Computed values

We ran PBE+D3(BJ) on the cadmium zinc sulfide CdZnS₂ in P3m1 (remark: doubtful: it includes the strain energy of another functional's geometry) and found that its E_form is -0.73 eV atom⁻¹.
When the hafnium zirconium nitride Hf₆ZrN₇ in C2/m is calculated with SevenNet-l3i5 (machine-learned potential), the E_form is -1.78 eV atom⁻¹.
We ran PET-OMat-S (machine-learned potential) on Ta₂Te₃S in P3m1 (remark: doubtful: it includes the strain energy of another functional's geometry) and found that its E_form is -0.47 eV atom⁻¹.
We ran MACE-MPA-0 (machine-learned potential) on an atomically thin sheet of Pb₄S₃O and found that its E_form is -0.52 eV atom⁻¹.